Calculated properties

According to transition-state theory on rev-vdW-DF2//r²SCAN+rVV10, the etch step (*Ge)2(*GeH)Ge(OH) + H2O(g) → (*Ge)(*GeH)Ge(OH)2 + *GeH (H2O breaking the Ge-Ge back bond) on (OH + H)/Ge(100)-(2×1) (one pair on each dimer, every OH on the same side of the row) (at the Ge whose 2.45 Å bond ruptures, initially bound to O at 1.80 Å and to Ge at 2.44, 2.45 and 2.52 Å, lateral cell area 1.28 nm²) (remark: r2SCAN+rVV10 missed its lab check on barriers) has a log base 10 of the number of barrier crossings per second per open site from the gas at 250 °C and 1 Torr of -5.8, a log base 10 of the number of barrier crossings per second per open site from the gas at 600 °C and 1 Torr of -2.5, a log10 of the rate constant in s⁻¹ for reaction from the adsorbed state at 25 °C of -12.2, a log10 of the rate constant in s⁻¹ for reaction from the adsorbed state at 250 °C of -1.7 and a log10 of the rate constant in s⁻¹ for reaction from the adsorbed state at 600 °C of 3.9.
At the transition-state theory on RPBE//r²SCAN+rVV10 level, the ligand transfer F* + SiHCl(CH3)2 → H* + SiFCl(CH3)2, which hands H to a top In atom (originally bonded to 6 F) on InF<sub>3</sub> surface with (01-12) orientation (surface unit cell of 1.17 nm²) (remark: r2SCAN+rVV10 missed its lab check on barriers; other bonds change too) shows a log10 of the rate in s⁻¹ at which a free site reacts over the barrier with the gas at 1 Torr, 150 °C of -6.2, a log10 of the rate in s⁻¹ at which a free site reacts over the barrier with the gas at 1 Torr, 250 °C of -4.9 and a log10 of the rate in s⁻¹ at which a free site reacts over the barrier with the gas at 1 Torr, 350 °C of -4.0.
According to transition-state theory on rev-vdW-DF2//r²SCAN+rVV10, the etch step CH2F2(g) → CH2F (on 1 Al and 1 O) + F (on 1 Al) (CH2F2 breaking its C-F bond) on bare α-Al2O3(1-102) (1.22 nm² cell) (remark: not checked against measurements) has a log base 10 of the number of barrier crossings per second per open site from the gas at 250 °C and 1 Torr of -4.3, a log base 10 of the number of barrier crossings per second per open site from the gas at 600 °C and 1 Torr of -1.8, a log10 of the rate constant in s⁻¹ for reaction from the adsorbed state at 25 °C of -8.7, a log10 of the rate constant in s⁻¹ for reaction from the adsorbed state at 250 °C of 0.8 and a log10 of the rate constant in s⁻¹ for reaction from the adsorbed state at 600 °C of 5.8.
According to transition-state theory on rev-vdW-DF2//r²SCAN+rVV10, the etch step *Y + *OH + HCl(g) → *Y-Cl + H2O(g) (HCl turning OH into H2O; once the site has reacted with 1 HCl) on clean bixbyite-type Y<sub>2</sub>O<sub>3</sub>(111) (1.94 nm² supercell) (remark: not checked against measurements) has a log base 10 of the number of barrier crossings per second per open site from the gas at 25 °C and 1 Torr of -0.8, a log base 10 of the number of barrier crossings per second per open site from the gas at 250 °C and 1 Torr of 0.8, a log base 10 of the number of barrier crossings per second per open site from the gas at 600 °C and 1 Torr of 1.7, a log10 of the rate constant in s⁻¹ for reaction from the adsorbed state at 25 °C of 3.8, a log10 of the rate constant in s⁻¹ for reaction from the adsorbed state at 250 °C of 7.4 and a log10 of the rate constant in s⁻¹ for reaction from the adsorbed state at 600 °C of 9.2.
At the transition-state theory on HSE06-D3(BJ)//r²SCAN+rVV10 level, the ligand transfer F* + Zn(CH3)2 → CH3* + ZnF(CH3), which hands CH3 to a top Al atom (originally bonded to 4 F and 2 O) on amorphous AlOF model (surface unit cell of 1.39 nm²) (remark: r2SCAN+rVV10 missed its lab check on barriers; a higher saddle may lie on the way; a lower path may exist; one site of one small amorphous model; the barrier may be largely the molecule's release from another site; the products lie above the transition state; the starting site has a lower form) shows a log10 of the rate in s⁻¹ at which a free site reacts over the barrier with the gas at 1 Torr, 150 °C of -5.5, a log10 of the rate in s⁻¹ at which a free site reacts over the barrier with the gas at 1 Torr, 250 °C of -4.3, a log10 of the rate in s⁻¹ at which a free site reacts over the barrier with the gas at 1 Torr, 350 °C of -3.5, a log10 of the rate constant (s⁻¹) from the adsorbed state at 150 °C of -1.4, a log10 of the rate constant (s⁻¹) from the adsorbed state at 250 °C of 1.2 and a log10 of the rate constant (s⁻¹) from the adsorbed state at 350 °C of 2.9.
According to transition-state theory on RPBE//r²SCAN+rVV10, the etch step (*Ge)(*Si)GeCl2 + Cl(g) → (*Si)GeCl3 + *Ge• (Cl• breaking the Ge-Ge back bond; once the site has reacted with 1 Cl2) on Si<sub>0.5</sub>Ge<sub>0.5</sub>(100)-(2×1) surface, each dimer atom capped by one Cl (at a site where one Ge atom starts bonded to Cl at 2.18, Cl at 2.27, Si at 2.44, Ge at 2.53 Å, 1.22 nm² cell) (remark: r2SCAN+rVV10 missed its lab check on barriers; includes the strain of a crowded layer; one random arrangement of the alloy; semilocal DFT tends to lower or remove radicals' barriers; the saddle may be that of another motion; without the halogen atom's spin-orbit coupling) has a log10 of the rate in s⁻¹ at which a free site reacts over the barrier with the gas at 1 Torr, 25 °C of 1.7, a log10 of the rate in s⁻¹ at which a free site reacts over the barrier with the gas at 1 Torr, 250 °C of 2.7 and a log10 of the rate in s⁻¹ at which a free site reacts over the barrier with the gas at 1 Torr, 600 °C of 3.3.
According to transition-state theory on rev-vdW-DF2//r²SCAN+rVV10, the reaction O-B(OEt)2* + H2O → O-B(OH)(OEt)* + EtOH (co-reactant's ligand exchange; following O-H* + B(OEt)3 → O-B(OEt)2* + EtOH; the grafted B is bonded to one O of the surface) on (101) face of α-cristobalite (SiO<sub>2</sub>) bearing 4.9 single silanols (≡Si–OH) per square nanometre (1.63 nm² surface cell) (remark: r2SCAN+rVV10 missed its lab check on barriers; the products lie above the transition state) has a decadic logarithm of the rate of passage over the barrier (s⁻¹ per empty site) starting from gas at 1 Torr and 100 °C of 1.3, a decadic logarithm of the rate of passage over the barrier (s⁻¹ per empty site) starting from gas at 1 Torr and 200 °C of 1.1, a decadic logarithm of the rate of passage over the barrier (s⁻¹ per empty site) starting from gas at 1 Torr and 300 °C of 1.0, a decadic logarithm of the rate of passage over the barrier (s⁻¹ per empty site) starting from gas at 1 Torr and 400 °C of 1.0, a log10 of the rate constant (s⁻¹) for reaction from the adsorbed state at 100 °C of 4.3 and a log10 of the rate constant (s⁻¹) for reaction from the adsorbed state at 200 °C of 5.9.
According to transition-state theory on r²SCAN+rVV10, the etch step (*N)Si(OH)3 + H2O(g) → *NH + Si(OH)4(g) (H2O breaking the last Si-N back bond, with a neighbouring group of the surface as the proton's relay; once the site has reacted with 2 H2O) on β-Si<sub>3</sub>N<sub>4</sub>(0001) with 6.0 × 10¹⁴ NH<sub>2</sub>/cm² and 6.0 × 10¹⁴ NH/cm² (1.50 nm² supercell) (remark: this method missed its lab check on barriers; a lower path may exist) has a log base 10 of the number of barrier crossings per second per open site from the gas at 25 °C and 1 Torr of -14.6, a log base 10 of the number of barrier crossings per second per open site from the gas at 250 °C and 1 Torr of -6.2, a log base 10 of the number of barrier crossings per second per open site from the gas at 600 °C and 1 Torr of -1.6, a log10 of the rate constant in s⁻¹ for reaction from the adsorbed state at 25 °C of -14.0, a log10 of the rate constant in s⁻¹ for reaction from the adsorbed state at 250 °C of -1.3 and a log10 of the rate constant in s⁻¹ for reaction from the adsorbed state at 600 °C of 5.6.
At the transition-state theory on r²SCAN+rVV10 level, the reaction H2(g) → H* + H* (dissociative adsorption) at the two atoms of one dimer (bare As and bare As) on pristine AlAs(001) c(4×4)β (at the center dimer of a dimer block, 1.28 nm² supercell) (remark: this method missed its lab check on barriers) shows a decadic logarithm of the rate per available site in 1/s, from the gas phase over the barrier, at 1 Torr and 400 °C of -11.1, a decadic logarithm of the rate per available site in 1/s, from the gas phase over the barrier, at 1 Torr and 550 °C of -8.3 and a decadic logarithm of the rate per available site in 1/s, from the gas phase over the barrier, at 1 Torr and 700 °C of -6.4.
According to transition-state theory on HSE06-D3(BJ)//r²SCAN+rVV10, the reaction O-SnMe(NMe2)2* + H2O → O-SnMe(NMe2)(OH)* + HNMe2 (co-reactant's ligand exchange; following O-H* + SnMe(NMe2)3 → O-SnMe(NMe2)2* + HNMe2; the grafted Sn is bonded to one O and one OH of the surface) on β-Ga<sub>2</sub>O<sub>3</sub>(010), hydroxylated, terminal OH 5.8 nm⁻², bridging OH 5.8 nm⁻² (surface cell area 1.37 nm²) (remark: r2SCAN+rVV10 missed its lab check on barriers; a higher saddle may lie on the way; the barrier may be largely the molecule's release from another site) has a decadic logarithm of the rate per available site in 1/s, from the gas phase over the barrier, at 1 Torr and 100 °C of 0.3, a decadic logarithm of the rate per available site in 1/s, from the gas phase over the barrier, at 1 Torr and 200 °C of 0.6, a decadic logarithm of the rate per available site in 1/s, from the gas phase over the barrier, at 1 Torr and 300 °C of 0.7, a decadic logarithm of the rate per available site in 1/s, from the gas phase over the barrier, at 1 Torr and 400 °C of 0.8, a log10 of the rate constant in s⁻¹ from the adsorbed state at 100 °C of 2.8 and a log10 of the rate constant in s⁻¹ from the adsorbed state at 200 °C of 4.8.
According to transition-state theory on rev-vdW-DF2//r²SCAN+rVV10, the ligand transfer Cl* + HBr → Br* + HCl, which hands Br to a top Hf atom (originally bonded to 4 O and 3 Cl) on Cl-terminated (-111) surface of monoclinic HfO<sub>2</sub> with 9.2 Cl atoms per nm² (surface unit cell of 1.31 nm²) (remark: r2SCAN+rVV10 missed its lab check on barriers; a lower path may exist; includes the strain of a crowded layer) has a log10 of the rate in s⁻¹ at which a free site reacts over the barrier with the gas at 1 Torr, 150 °C of -12.6, a log10 of the rate in s⁻¹ at which a free site reacts over the barrier with the gas at 1 Torr, 250 °C of -9.7, a log10 of the rate in s⁻¹ at which a free site reacts over the barrier with the gas at 1 Torr, 350 °C of -7.8, a log10 of the rate constant (s⁻¹) from the adsorbed state at 150 °C of -5.1, a log10 of the rate constant (s⁻¹) from the adsorbed state at 250 °C of -2.0 and a log10 of the rate constant (s⁻¹) from the adsorbed state at 350 °C of 0.2.
According to transition-state theory on rev-vdW-DF2//r²SCAN+rVV10, the etch step (*O)SiF3 + HF(g) → *OH + SiF4(g) (HF breaking the last Si-O back bond, with a neighbouring group of the surface as the proton's relay; once the site has reacted with 2 HF; the site also has a dative bond to *NH2) on amorphous Si<sub>2</sub>N<sub>2</sub>O with 1.7 × 10¹⁴ NH<sub>2</sub>/cm², 3.4 × 10¹⁴ OH/cm² and 3.4 × 10¹⁴ NH/cm² (Si site (starting bonds F 1.64, F 1.64, F 1.67, N 1.74, O 1.77 Å) whose 1.77 Å bond is broken, cell area 1.18 nm²) (remark: r2SCAN+rVV10 missed its lab check on barriers; a higher saddle may lie on the way; its edge-sharing tetrahedra may be unusually reactive; one patch of a glass that a learned potential made; one site of one small amorphous model; other bonds change too; the reference surface relaxed to a lower form; the surface is metastable, as it has a lower form) has a log base 10 of the number of barrier crossings per second per open site from the gas at 250 °C and 1 Torr of -4.2, a log base 10 of the number of barrier crossings per second per open site from the gas at 600 °C and 1 Torr of -1.6, a log10 of the rate constant in s⁻¹ for reaction from the adsorbed state at 25 °C of -11.6, a log10 of the rate constant in s⁻¹ for reaction from the adsorbed state at 250 °C of -1.4 and a log10 of the rate constant in s⁻¹ for reaction from the adsorbed state at 600 °C of 4.0.
According to transition-state theory on r²SCAN+rVV10, the etch step (*Si)2(*SiI)SiI + H2O(g) → (*Si)2SiI(OH) + *SiHI (H2O breaking the Si-Si dimer bond) on Si(100)(2×1) with two I atoms per dimer (one on each Si) (1.18 nm² supercell) (remark: this method missed its lab check on barriers; a higher saddle may lie on the way; a lower path may exist; includes the strain of a crowded layer) has a log base 10 of the number of barrier crossings per second per open site from the gas at 25 °C and 1 Torr of -32.7, a log base 10 of the number of barrier crossings per second per open site from the gas at 250 °C and 1 Torr of -17.7, a log base 10 of the number of barrier crossings per second per open site from the gas at 600 °C and 1 Torr of -9.5, a log10 of the rate constant in s⁻¹ for reaction from the adsorbed state at 25 °C of -27.0 and a log10 of the rate constant in s⁻¹ for reaction from the adsorbed state at 250 °C of -11.0.
At the transition-state theory on RPBE//r²SCAN+rVV10 level, the reaction NH3(g) + CH3* → NH2* + CH4(g) (exchange with a surface group; the molecule's H atom bonds to the surface group's C atom, and the rest of the molecule stays on the surface) at a surface Ga atom on GaN(10-10), otherwise clean, with a single Al in the closest top site of the same kind not bonded to the site (H* on an N next to the site, 1.32 nm² cell) (remark: not checked against measurements) shows a decadic logarithm of the rate per available site in 1/s, from the gas phase over the barrier, at 1 Torr and 700 °C of 1.2, a decadic logarithm of the rate per available site in 1/s, from the gas phase over the barrier, at 1 Torr and 900 °C of 1.4, a decadic logarithm of the rate per available site in 1/s, from the gas phase over the barrier, at 1 Torr and 1100 °C of 1.6, a log10 of the rate constant in s⁻¹ from the adsorbed state at 700 °C of 6.1, a log10 of the rate constant in s⁻¹ from the adsorbed state at 900 °C of 7.4 and a log10 of the rate constant in s⁻¹ from the adsorbed state at 1100 °C of 8.3.
At the transition-state theory on HSE06-D3(BJ)//r²SCAN+rVV10 level, the etch step (*C)3CH + CF3(g) → (*C)3C• + CHF3(g) (CF3• taking H) on 1 ML H on diamond(111), i.e. one H atom per top-layer C atom (0.88 nm² supercell) (remark: this method missed its lab check on barriers; semilocal DFT tends to lower or remove radicals' barriers) shows a log base 10 of the number of barrier crossings per second per open site from the gas at 25 °C and 1 Torr of 1.4, a log base 10 of the number of barrier crossings per second per open site from the gas at 250 °C and 1 Torr of 1.8, a log base 10 of the number of barrier crossings per second per open site from the gas at 600 °C and 1 Torr of 2.2, a log10 of the rate constant in s⁻¹ for reaction from the adsorbed state at 25 °C of 9.4 and a log10 of the rate constant in s⁻¹ for reaction from the adsorbed state at 250 °C of 10.4.
At the transition-state theory on r²SCAN+rVV10 level, the reaction NH3(g) + H* → NH2* + H2(g) (exchange with a surface group; the two bonds swap partners) at a surface Si atom on 3C-SiC(001)-2×1:H (surface cell area 1.52 nm²) (remark: not checked against measurements) shows a decadic logarithm of the rate per available site in 1/s, from the gas phase over the barrier, at 1 Torr and 1100 °C of -2.9, a decadic logarithm of the rate per available site in 1/s, from the gas phase over the barrier, at 1 Torr and 1350 °C of -2.1 and a decadic logarithm of the rate per available site in 1/s, from the gas phase over the barrier, at 1 Torr and 1600 °C of -1.4.
At the transition-state theory on RPBE//r²SCAN+rVV10 level, the reaction GeH4(g) + NH2* → NH(GeH3)* + H2(g) (exchange with a surface group; the two bonds swap partners) at a surface Al atom on otherwise hydrogen-covered AlN(0001) surface (three out of four top-layer atoms carry H, as does an Al next to the site, 1.00 nm² simulation cell) (remark: not checked against measurements; a higher saddle may lie on the way; a lower path may exist; the surface rearranged as it relaxed) shows a decadic logarithm of the rate per available site in 1/s, from the gas phase over the barrier, at 1 Torr and 1100 °C of -7.4, a decadic logarithm of the rate per available site in 1/s, from the gas phase over the barrier, at 1 Torr and 1350 °C of -5.6 and a decadic logarithm of the rate per available site in 1/s, from the gas phase over the barrier, at 1 Torr and 1600 °C of -4.3.
At the transition-state theory on r²SCAN+rVV10 level, the ligand transfer Cl* + CH3COOH → CH3COO* + HCl, which hands CH3COO to a top Mg atom (originally bonded to 5 Cl) on MgCl<sub>2</sub> surface with (10-14) orientation (surface unit cell of 1.56 nm²) (remark: this method missed its lab check on barriers; the products lie above the transition state) shows a log10 of the rate in s⁻¹ at which a free site reacts over the barrier with the gas at 1 Torr, 250 °C of 4.7, a log10 of the rate in s⁻¹ at which a free site reacts over the barrier with the gas at 1 Torr, 350 °C of 4.1, a log10 of the rate constant (s⁻¹) from the adsorbed state at 150 °C of 4.4, a log10 of the rate constant (s⁻¹) from the adsorbed state at 250 °C of 6.0 and a log10 of the rate constant (s⁻¹) from the adsorbed state at 350 °C of 7.1.
According to transition-state theory on HSE06-D3(BJ)//r²SCAN+rVV10, the reaction O-AlMe2* + H2O → O-AlMe(OH)* + CH4 (co-reactant's ligand exchange; following O-H* + AlMe3 → O-AlMe2* + CH4; the grafted Al is bonded to one O and one OH of the surface) on hydroxylated hexagonal La<sub>2</sub>O<sub>3</sub>(0001) with a surface OH concentration of 10.0 × 10¹⁴ cm⁻² (surface cell area 1.20 nm²) (remark: r2SCAN+rVV10 missed its lab check on barriers; a higher saddle may lie on the way; the barrier may be largely the molecule's release from another site) has a decadic logarithm of the rate per available site in 1/s, from the gas phase over the barrier, at 1 Torr and 200 °C of -0.4, a decadic logarithm of the rate per available site in 1/s, from the gas phase over the barrier, at 1 Torr and 300 °C of 0.0, a decadic logarithm of the rate per available site in 1/s, from the gas phase over the barrier, at 1 Torr and 400 °C of 0.3, a log10 of the rate constant in s⁻¹ from the adsorbed state at 100 °C of -2.8, a log10 of the rate constant in s⁻¹ from the adsorbed state at 200 °C of 0.5 and a log10 of the rate constant in s⁻¹ from the adsorbed state at 300 °C of 2.7.
At the transition-state theory on RPBE//r²SCAN+rVV10 level, the reaction AsH3(g) + Cl* → AsH2* + HCl(g) (exchange with a surface group; the molecule's H atom bonds to the surface group's Cl atom, and the rest of the molecule stays on the surface) at a surface In atom on otherwise unpassivated InSb(110) surface (H* on an Sb next to the site, 1.80 nm² cell) (remark: not checked against measurements; a higher saddle may lie on the way; the barrier may be largely the molecule's release from another site) shows a decadic logarithm of the rate per available site in 1/s, from the gas phase over the barrier, at 1 Torr and 300 °C of -11.3, a decadic logarithm of the rate per available site in 1/s, from the gas phase over the barrier, at 1 Torr and 400 °C of -9.1 and a decadic logarithm of the rate per available site in 1/s, from the gas phase over the barrier, at 1 Torr and 500 °C of -7.5.
At the transition-state theory on rev-vdW-DF2//r²SCAN+rVV10 level, the reaction Ga(CH3)3(g) + H* → Ga(CH3)2* + CH4(g) (exchange with a surface group; the molecule's C atom bonds to the surface group's H atom, and the rest of the molecule stays on the surface) at a surface P atom on GaP(001)-(2×2), H-covered (1 H atom per dimer, A<sub>cell</sub> = 1.18 nm²) (remark: not checked against measurements) shows a decadic logarithm of the rate per available site in 1/s, from the gas phase over the barrier, at 1 Torr and 400 °C of -1.2, a decadic logarithm of the rate per available site in 1/s, from the gas phase over the barrier, at 1 Torr and 550 °C of -1.0, a decadic logarithm of the rate per available site in 1/s, from the gas phase over the barrier, at 1 Torr and 700 °C of -0.8, a log10 of the rate constant in s⁻¹ from the adsorbed state at 400 °C of 6.2, a log10 of the rate constant in s⁻¹ from the adsorbed state at 550 °C of 7.3 and a log10 of the rate constant in s⁻¹ from the adsorbed state at 700 °C of 8.1.
According to transition-state theory on rev-vdW-DF2//r²SCAN+rVV10, the etch step CH3F(g) → CH3 (on 1 Sb) + F (on 1 Ga) (CH3F breaking its C-F bond) on uncovered GaSb (110) crystal face (1.58 nm² supercell) (remark: not checked against measurements) has a log base 10 of the number of barrier crossings per second per open site from the gas at 25 °C and 1 Torr of -2.8, a log base 10 of the number of barrier crossings per second per open site from the gas at 250 °C and 1 Torr of -0.8, a log base 10 of the number of barrier crossings per second per open site from the gas at 600 °C and 1 Torr of 0.5, a log10 of the rate constant in s⁻¹ for reaction from the adsorbed state at 25 °C of 2.3, a log10 of the rate constant in s⁻¹ for reaction from the adsorbed state at 250 °C of 6.1 and a log10 of the rate constant in s⁻¹ for reaction from the adsorbed state at 600 °C of 8.1.
At the transition-state theory on RPBE//r²SCAN+rVV10 level, the etch step SOCl2(g) → Cl (on 1 Ge) + SOCl (on 1 Ge and 1 O) (SOCl2 breaking its S-Cl bond) on bare (110) surface of rutile GeO<sub>2</sub> (1.07 nm² supercell) (remark: not checked against measurements; sensitive to the slab's thickness) shows a log base 10 of the number of barrier crossings per second per open site from the gas at 600 °C and 1 Torr of -3.9.
At the transition-state theory on RPBE//r²SCAN+rVV10 level, the reaction N2H4 → NHNH2* + H* (dissociative adsorption) on adsorbate-free Au(111) (surface cell area 1.16 nm²) (remark: r2SCAN+rVV10 missed its lab check on barriers; this method's largest rise lies between other states) shows a decadic logarithm of the rate per available site in 1/s, from the gas phase over the barrier, at 1 Torr and 100 °C of -15.3, a decadic logarithm of the rate per available site in 1/s, from the gas phase over the barrier, at 1 Torr and 200 °C of -11.4, a decadic logarithm of the rate per available site in 1/s, from the gas phase over the barrier, at 1 Torr and 300 °C of -8.9 and a decadic logarithm of the rate per available site in 1/s, from the gas phase over the barrier, at 1 Torr and 400 °C of -7.0.